When fcc Ir Σ5 (310)[001] symmetric tilt grain boundary with Ti segregant (replacing Ir, 1.07 solute atoms per nm²) is calculated with r²SCAN, the shortest Ti–Ir interatomic distance is 2.61 Å, the Bader charge on the titanium solute is 1.63 e and the Δδ_n (normal expansion, relative to clean GB) is 0.00 Å.